Calculated properties

| formula | symmetry | case | method | remark | result |
|---|---|---|---|---|---|
| the reaction AlH3F* + RuF4* → RuHF4* + AlH2F* on Al-terminated RuAl(100) | - | - | rev-vdW-DF2 | the barrier may be too low, as DFT didn't follow the whole path | Al-H distance in the transition state (breaking bond) 1.68 Å; H-Ru distance in the transition state (forming bond) 2.13 Å; magnitude of the transition state's imaginary frequency (rigid slab) 97 cm-1; net Bader charge on the adsorbate in the transition state -3.68 e; zero-point correction to the forward barrier -0.05 eV |
| H interstitial in amorphous In-Ga-Zn-O (In:Ga:Zn = 2:1:2) | - | - | r²SCAN | a learned potential made the glass; not checked against measurements; the RPA puts such levels lower in energy; some of its traps are shallow in r2SCAN, and may ionise in a larger cell | standard deviation over sites of the transition level (+1/-1) 0.22 eV; standard deviation over sites of the transition level (+1/-1, after any downhill hop at each charge) 0.21 eV |
| tetragonal P42/nmc HfO₂ with La and Nb substituting 3.12% and 3.12% of the cations, respectively | - | zero external stress, random alloy modelled by one Hf₃₀LaNbO₆₄ SQS | GGA-PBEsol | the same calculation in r2SCAN+rVV10 missed its lab check; the tetragonal cell is distorted, and is tetragonal only on average | mean static permittivity (at fixed strain) 30.8; lowest principal static permittivity (at fixed strain) 19.6; middle principal static permittivity (at fixed strain) 36.1; highest principal static permittivity (at fixed strain) 36.7 |
| thiophene adsorbed on Si(100)-(2×1), with one Cl on each dimer atom | - | not dissociated, surface concentration 0.85E14 cm-2 | r²SCAN+rVV10 | - | net Bader charge on the adsorbate 0.02 e; vacuum level shift on adsorption -0.02 eV |
| gaseous InMe2(NEt2) | - | name: (diethylamido)dimethylindium | binary-encounter-Bethe (BEB) theory on Hartree-Fock orbitals with an ωB97M-V threshold | not checked against measurements | total electron-impact ionization cross section at 8 eV 0.149 Å²; total electron-impact ionization cross section at 10 eV 0.611 Å²; total electron-impact ionization cross section at 12 eV 1.43 Å²; total electron-impact ionization cross section at 15 eV 3.30 Å²; total electron-impact ionization cross section at 20 eV 8.41 Å²; total electron-impact ionization cross section at 30 eV 15.7 Å² |
| single W atom on freestanding 1H-MoS₂ monolayer with two adjacent S column vacancies (four S atoms missing) | - | - | r²SCAN+rVV10 | not checked against measurements; leaving the opening costs more | barrier to pass through the sheet from where it lands 1.74 eV; barrier to pass through the sheet from its deepest site 2.09 eV |
| amorphous InGaZnO₄ quenched at 270 K/ps | - | O atom (bonded to 1 Ga and 2 Zn at 1.83 to 1.91 Å), defect-free, melt-quenched sample 3 | LAK on r²SCAN geometries | such values missed their lab check; a learned potential made the glass | quadrupole coupling C_Q of ¹⁷O 4.88 MHz |
| anatase TiO2 with 1 Ba for Ti and 1 O vacancy in 12 formula units | - | lowest arrangement found, stress-free, space group P1, the ideal anatase cell's axes a ≤ b | DFT-LDA | the same calculation in r2SCAN+rVV10 missed its lab check; the anatase cell is partly reconstructed; the cell is polar, so this may be a frozen ferroelectric's response | soft-mode frequency along a 228 cm-1; soft-mode frequency along b 46 cm-1; soft-mode frequency along c 251 cm-1; soft-mode share of the ionic permittivity along a 0.12; soft-mode share of the ionic permittivity along b 0.14; soft-mode share of the ionic permittivity along c 0.15 |
| monoclinic Ga₂O₃ | - | F replacing O complexed with Li replacing Ga, lowest formation energy configuration for each q | DD-r²SCAN | the supercell may bias an open shell's anisotropy; not checked against measurements | lowest principal value of the elastic dipole (positive if it expands the crystal) (charge +1, Fermi level at the valence band top) 0.3 eV; middle principal value of the elastic dipole (positive if it expands the crystal) (charge +1, Fermi level at the valence band top) 2.3 eV; highest principal value of the elastic dipole (positive if it expands the crystal) (charge +1, Fermi level at the valence band top) 6.4 eV |
| clean (0001) facet of Ru | - | reaction [C2H3O2]* + Ru(EtCp)2 → EtCp* + [C2H3O2]Ru(EtCp)* (Ru(EtCp)2 = bis(ethylcyclopentadienyl)ruthenium) at a full inhibitor layer of acetic acid (bound by AcOH → C2H3O2* + ½ H2; 7.6 per nm²), less one molecule per cell,, surface cell area 1.57 nm², p = 10 Pa | transition-state theory on r²SCAN+rVV10 | not checked against measurements; from a constrained structure, not a true saddle; with estimated vibrations | log10 of the prefactor of the reaction from the adsorbed state in s⁻¹ (250 °C) 12.8; log10 of the rate constant of the reaction from the adsorbed state in s⁻¹ (250 °C) -28.9 |
| ZnTe | F4̄3m | screw-oriented perfect dislocation, Burgers vector 1/2⟨110⟩, line along ⟨110⟩, core structure: shuffle set, in the middle of a six-membered ring, dipole array with cores 21 Å apart | dielectric-dependent r²SCAN hybrid on r²SCAN geometries | the same calculation in HSE06 missed its lab check | highest filled level above the bulk valence band (with a bulk gap of 2.5 eV) 0.15 eV; lowest empty level above the bulk valence band (with a bulk gap of 2.5 eV) 2.30 eV |
| wurtzite Al₀.₇₅Sc₀.₂₅N doped with 33.3% Ga on the cation sites | - | zero external stress, random alloy modelled by one Al₂₀Ga₁₆Sc₁₂N₄₈ SQS | HSE | not checked against measurements | lattice constant a 3.241 Å; lattice constant c 5.100 Å |
| an extra Cl atom in amorphous Ru50Ta50 | - | in one cell, at the most stable site, with nearby atoms Ta 2.41, Ta 2.45, Ru 2.48, Ta 2.53, Ta 2.57, Ta 2.66 Å away, without zero-point energy | RPBE on rescaled r²SCAN geometries | not checked against measurements; a learned potential made the glass | solution energy at the most stable site (per atom, from Cl2 gas) 1.18 eV |
| amorphous HfO2 on amorphous InGaZnO4 | - | O atom (bonded to 1 Ga at 1.92 Å, 1 Zn at 1.97 Å and 1 In at 2.07 Å; 6.4 Å into the amorphous InGaZnO4 from the interface) in a stack | r²SCAN ΔSCF on HSE06 geometries | atoms' shifts narrowly missed their lab check; one small model of the interface | core-level O 1s binding-energy shift (relative to the mean line inside the amorphous InGaZnO4) -0.45 eV |
| amorphous oxide of In and Ga in the atomic ratio 1:5 | - | In atom (with a share of the trapped electrons; neighbours O at 2.09, 2.21, 2.27 and 2.51 Å; nearest metal In at 2.77 Å; 4.6 Å from the defect) at interstitial H (charge -1; as a hydroxyl; nearest metals Ga at 2.4 Å, Ga at 2.7 Å, In at 2.7 Å, Ga at 2.9 Å and Ga at 3.6 Å) | r²SCAN ΔSCF | not checked against measurements; a learned potential made the glass; metals trap two of the electrons, and in HSE06 such forms are almost never as stable as charge +1; includes a lasting rearrangement of the glass; without the cell's charged background, about 0.2 eV higher per unit of positive charge | core-level In 3d binding-energy shift (relative to its element's mean in the defect-free film) -0.42 eV |
| the Al adatom on Al/Zr-terminated CrB-type ZrAl(001) | - | ideal cut | r²SCAN + transition-state theory with r²SCAN vibrations | this method missed its lab check on pure metals' adatoms; may include the magnetism of the slab's underside; no saddle was resolved above the path's highest minimum; the saddle point is unconfirmed; uses lower magnetic states in which it wasn't relaxed; this ideal face wouldn't be stable in equilibrium | log10 of the defect's own diffusion coefficient in cm²/s at 300 °C (along [100]) -7.3 |
| β-Si₃N₄(0001) (F: 6.0 nm⁻², NH: 6.0 nm⁻²) | - | etch step (*N)2(*NH)SiF + HCl(g) → (*N)2SiClF···*NH2 (HCl adding across the Si-N back bond (to *NH)), simulation cell of 1.50 nm² | r²SCAN+rVV10 | - | zero-point correction to the activation barrier (from the adsorbed state) 0.08 eV; zero-point correction to the transition-state energy (relative to the separated reactants) 0.12 eV; zero-point correction to the adsorption energy before reaction 0.03 eV; zero-point correction to the reaction energy (from the separated reactants to the product) 0.19 eV |
| amorphous SiO2 with 4.1 OH per nm² | - | O atom (in C3H9OSi; bonded to C and Si; accepting an H bond from O) of the adsorbed product of the step O-H* + SiMe3(OMe) → O-SiMe2(OMe)* + CH4, coverage 0.69 per nm² | r²SCAN ΔSCF on r²SCAN+rVV10 geometries | its lab check passed, but had no case like this; one small patch, and a learned potential made the glass; the surface is metastable, as it has a lower form; the product may have lower forms | core-level O 1s binding energy (from the vacuum level of the adsorbate-free surface, calibrated to one measured line) 538.26 eV; core-level O 1s binding-energy shift (relative to the substrate's own line) 0.06 eV; initial-state part of the O 1s shift (relative to the substrate's own line) 0.01 eV; final-state (screening) part of the O 1s shift (relative to the substrate's own line) 0.05 eV |
| LiMgPdSn | F-43m | r2SCAN structure | HSE06 + Boltzmann transport with a constant relaxation time | the same calculation in r2SCAN missed its lab check on Hall coefficients for a constant mean free path | ordinary weak-field Hall coefficient at 295 K (negative if electron-like) 2.05 ×10⁻¹⁰ m³/C |
| O-doped GaN (P63mc, 2.78% of N sites substituted, 1.2×10²¹ cm⁻³) | - | neutral dopants arranged periodically, cell fixed to the undoped r2SCAN cell | r²SCAN | the same calculation in HSE06 missed its lab check | change from spin-orbit coupling in the optical effective mass (undoped host with as many electrons in rigid bands) 0.0 % |
| reaction TaH* → Ta* + H* on N-terminated ε-TaN(10-11) | - | - | RPBE//rev-vdW-DF2 | this method puts whole depositions too far uphill | reaction energy (each species adsorbed separately) 0.20 eV |
| amorphous oxide of Ga and Zn in the atomic ratio 5:1 | - | Ga atom (neighbours O at 1.80, 1.83 and 1.84 Å; nearest metal Ga at 2.59 Å; 1.89 Å from the defect) at an O vacancy holding one H (charge 0; as H on metal; the missing O was bonded to 3 Ga; nearest metals Ga at 1.9 Å, Ga at 1.9 Å, Ga at 2.0 Å, Ga at 3.6 Å and Zn at 3.7 Å) | r²SCAN | not checked against measurements; a learned potential made the glass; this method's Ga and In couplings were 30 to 70% too small in two measured radicals; the isotropic part lacks core polarization; this form is never the stable one in HSE06 | isotropic ⁶⁹Ga hyperfine coupling 1194 MHz; principal ⁶⁹Ga hyperfine value (smallest in size) 1139 MHz; principal ⁶⁹Ga hyperfine value (middle in size) 1142 MHz; principal ⁶⁹Ga hyperfine value (largest in size) 1302 MHz |
| amorphous TiO₂ surface bearing 4.1 OH groups per nm² | - | reaction MoOF4 → MoOF3* + F*, A = 1.46 nm² per cell | r²SCAN+rVV10 | one patch of a glass that a learned potential made | length of the new Mo-O bond in the product 1.93 Å; length of the new F-Ti bond in the product 1.77 Å |
| AuAl2 | Fm-3m | Au-Al divacancy | RPBE + transition-state theory with r²SCAN vibrations | the same calculation in r2SCAN missed its lab check on diffusion in compounds; a lower path may exist | log10 of the defect's own diffusion coefficient in cm²/s at 300 °C -10.4 |